Simulation summary

Formula & Symmetry & Functional & Theoretical largest energy gap near the Fermi level [eV] & Theoretical highest occupied to lowest unoccupied eigenvalue gap [eV] \\
\hline
rhombohedral TlCrF$_6$ & No. 148 & r2SCAN & 1.796 & 1.796 \\